Computed values

Within ωB97M-V//ωB97X-D3(BJ), gaseous Ti(OiPr)4 (name: tetraisopropoxotitanium (TTIP)) is found to have a change in the cation's energy on relaxing from the neutral's geometry of -0.67 eV.
An F atom (bonded to Hf, and to Hf of the surface; one of 2 alike) of intact adsorbed HfF4 on hydroxylated monoclinic HfO₂(-111) surface (2.3 terminal OH/nm², 2.3 bridging OH/nm²) (at a coverage of 0.76/nm²) was studied in PBEsol ΔSCF on r²SCAN+rVV10 geometries (remark: its lab check passed, but had no case like this), where its core-level F 1s binding energy (from the vacuum level of the adsorbate-free surface, calibrated to one measured line) equals 690.50 eV.
Within scalar-relativistic r²SCAN, a pair of neutral Rb and Sr atoms in vacuum (lowest state identified, spin-unrestricted SCF) is found to have an expectation value of S² (0.7 Å apart) of 0.75, an expectation value of S² (0.8 Å apart) of 0.75, an expectation value of S² (0.9 Å apart) of 0.75, an expectation value of S² (1 Å apart) of 0.75, an expectation value of S² (1.1 Å apart) of 0.76 and an expectation value of S² (1.2 Å apart) of 3.81.
the Cu_Ru defect 2.1 Å beneath the Al/Ru-terminated (110) surface of RuAl was studied in rev-vdW-DF2, where its height of Cu above the clean surface's top atoms equals -2.12 Å, its displacement of Cu from the lattice site equals 0.01 Å, its distance from Cu to the nearest Al equals 2.62 Å, its distance from Cu to the nearest Ru equals 2.91 Å, its Bader charge of Cu equals -0.63 e and its largest displacement of a host atom equals 0.07 Å.
tetragonal (P42/nmc) HfO2 with Ce on 12.5% of the cation sites, with the dopants filling adjacent cation planes in turn, normal to the polar phase's b axis (stress-free, Hf28Ce4O64 cell) was studied in r²SCAN+rVV10 (remark: this method missed its lab check), where its energy relative to the polar Pca21 phase equals 52.7 meV per formula unit.
Within r²SCAN-D4//PBE0-D3(BJ), the gas-phase reaction [Mg(OtBu)2]2 → 2 Mg(OtBu)2 (remark: not checked against measurements) is found to have a dissociation enthalpy at 298 K of 303.0 kJ/mol.
Within r²SCAN+rVV10, tetragonal (P42/nmc) ZrO2 with Mg on 6.25% of the cation sites and compensating vacancies on 3.12% of the O sites (clamped to the polar phase's (111) plane at 0% biaxial strain, in its own lowest orientation, one quasi-random Zr30Mg2O62 cell) (remark: not checked against measurements) is found to have a calculated band gap (counting any defect levels) of 4.47 eV.
The (321) surface of Mo in Im-3m was studied in r²SCAN+rVV10//rev-vdW-DF2 (remark: not checked against measurements), where its surface energy equals 3.61 J/m². Experiment gives Mo (Im-3m) a mean surface energy of 2.6 J/m².
Within DFT (PBEsol), brookite TiO2 with 2 Sr for Ti and 2 O vacancies in 8 formula units (lowest-energy config. found, stress σ = 0) (remark: the same calculation in r2SCAN+rVV10 missed its lab check; the rutile cell is probably only metastable; the rutile cell is partly reconstructed; functionals give different forms of the rutile cell; the brookite cell is probably only metastable; the brookite cell is partly reconstructed; these methods wrongly put other TiO2 phases below rutile; the brookite cell's phonons weren't tested) is found to have an energy relative to the rutile phase of -110.3 meV per formula unit.
The reaction PH3 → PH2* + H* on amorphous Al₂O₃ with 7.2 OH/nm² (A = 1.11 nm² per cell) was studied in optB88-vdW//r²SCAN+rVV10 (remark: r2SCAN+rVV10 missed its lab check on barriers; includes a surface proton's move; one patch of a glass that a learned potential made; the slab has a lower form), where its activation barrier (from the adsorbed state) equals 2.28 eV.
Within r²SCAN+rVV10 on rescaled r²SCAN geometries, one B atom captured by the Ti monovacancy in tetragonal TiAl₃ in I4/mmm, no. 139 (B next to 5 Al and 3 Ti, host Al displaced off the lattice sites, including the vacancy's formation, B taken from α-rhombohedral B, removed Ti referred to the pure element) (remark: not checked against measurements; a site further from the vacancy may bind it more) is found to have a solution energy (without zero-point energy) of 3.57 eV.
Within r²SCAN on HSE06 geometries, interstitial F in bixbyite In2O3 in Ia-3 (charge 0, spin 1/2, about C1 symmetry) is found to have a net spin on all the F atoms of 0.09 electrons, a net spin on all the In atoms of -0.02 electrons and a net spin on all the O atoms of 0.93 electrons.
a pair of neutral Y and Au atoms in vacuum (lowest state identified, negative values mean the gold end is negative) was studied in scalar-relativistic r²SCAN, where its dipole moment (0.35 Å apart) equals -1.66 D, its dipole moment (0.4 Å apart) equals -4.91 D, its dipole moment (0.45 Å apart) equals -2.14 D, its dipole moment (0.5 Å apart) equals -0.15 D, its dipole moment (0.6 Å apart) equals -3.27 D and its dipole moment (0.7 Å apart) equals -6.84 D.
Within r²SCAN+rVV10//rev-vdW-DF2, N₂ on the (10-11) surface of ruthenium (remark: the same calculation in rev-vdW-DF2 missed its lab check) is found to have an adsorption energy (negative if bound) of -1.06 eV and a formation energy (against NH3(g) and H2(g)) of 0.93 eV.
Within a collision-limit estimate on r²SCAN-D4//PBE0-D3(BJ) with Lindemann falloff, the gas-phase reaction PhMe → cyclo[C(CH2)CHCHCHCHCH] + H (remark: not checked against measurements) is found to have a log10 of an upper bound on the rate constant in s⁻¹ (300 °C, in 100 Pa of N2) of -15.9.
the (10-10) 180° domain wall in wurtzite Al₀.₉₅₄B₀.₀₄₆N (zigzag IDB*, single disorder realization, 216 sites) was studied in PBEsol on r²SCAN+rVV10 geometries (remark: not checked against measurements), where its wall energy equals 242 mJ/m² and its mean barrier for the wall to move one step, held flat equals 488 mJ/m².
gaseous SnH(OMe)⁺ (doublet, cation of: hydrido(methoxo)tin) was studied in ωB97X-D3(BJ), where its Hirshfeld charge on the Sn atom equals 0.95 e, its Hirshfeld charge on the lone H on the central Sn equals 0.04 e, its Hirshfeld charge on the methoxo ligand equals 0.01 e, its Hirshfeld spin population on the Sn atom equals 0.54, its Hirshfeld spin population on the lone H on the central Sn equals 0.22 and its Hirshfeld spin population on the methoxo ligand equals 0.24.
Within HSE06 hybrid DFT, C on B's site next to interstitial H in BN in F-43m (in its lowest form at each charge) (remark: not checked against measurements) is found to have a lowest principal value of the elastic dipole (positive if it expands the crystal) (charge +1, Fermi level at the valence band top) of 0.3 eV, a middle principal value of the elastic dipole (positive if it expands the crystal) (charge +1, Fermi level at the valence band top) of 0.3 eV and a highest principal value of the elastic dipole (positive if it expands the crystal) (charge +1, Fermi level at the valence band top) of 30.9 eV.
Within transition-state theory on r²SCAN+rVV10, the reaction Si-N + H2O → Si-OH + H-N of one molecule with one Si-N bond in amorphous Si₄₆N₃₂C₂₆H₂₈ (SiCN:H, [H] = 21 at.%) (one bond picked for low TS energy, r = 1.84 Å, attacked Si coordination: 1 N + 3 C, leaving N coordination: 3 Si (84°, 132° to the bond)) (remark: not checked against measurements; the glass is a bond-switching model; this glass's gap and easiest reactions may be those of defects; may be several orders of magnitude too high; no tunnelling or back reaction) is found to have a log10 of the rate constant in s⁻¹ (once the molecule is beside the bond, 25 °C) of 5.0 and a log10 of the rate per bond in s⁻¹ (in equilibrium with the gas at 1 bar, 25 °C) of 4.6.
adsorbed Ir(CH₂CHCH₂)₃ on Al/Ir-terminated IrAl(110) was studied in rev-vdW-DF2, where its shortest bond from adsorbate C to surface Ir equals 2.16 Å, its longest Ir-C bond length within the adsorbate equals 2.44 Å, its longest C-C bond length within the adsorbate equals 1.48 Å, its Ir-H bond length within the adsorbate equals 1.97 Å and its C-H bond length within the adsorbate equals 1.20 Å.
the deformation-type (intrinsic) stacking fault on (111) in a random fcc Au₀.₇₅Pt₀.₂₅ alloy (unsegregated) was studied in RPBE on r²SCAN geometries (remark: the same calculation in r2SCAN missed its lab check), where its fault energy equals 73.5 mJ/m².
Within ωB97M-V//ωB97X-D3(BJ), gaseous Fe(CO)2 (name: dicarbonyliron) (remark: a ground state's spin is unsure; spin-contaminated) is found to have a C 2p share of the extra electron's orbital in the relaxed anion of 64 %, a O 2p share of the extra electron's orbital in the relaxed anion of 22 %, a share of the extra electron's orbital in the relaxed anion that lies outside the free atoms' occupied shells of 14 % and a root-mean-square radius of the extra electron's orbital in the relaxed anion of 2.4 Å.
Within LAK + Boltzmann transport with a constant mean free path, monoclinic Sr₂Pt₂In in C2/c, no. 15 (r2SCAN-relaxed structure, b < c < a) (remark: the same calculation in r2SCAN missed its lab check; a component's sign depends on the scattering that is assumed) is found to have an ordinary weak-field Hall coefficient at 295 K (negative if electron-like) (averaged over directions) of -1.42 ×10⁻¹⁰ m³/C.
Within scalar-relativistic CCSD(T), an isolated pair of neutral Rh and La atoms (lowest electronic state found, relative to the separate atoms) (remark: not checked against measurements) is found to have an interaction energy (0.6 Å apart) of 1913.8 eV, an interaction energy (0.7 Å apart) of 1104.6 eV, an interaction energy (0.9 Å apart) of 421.6 eV, an interaction energy (1 Å apart) of 257.9 eV, an interaction energy (1.1 Å apart) of 156.1 eV and an interaction energy (1.2 Å apart) of 93.69 eV.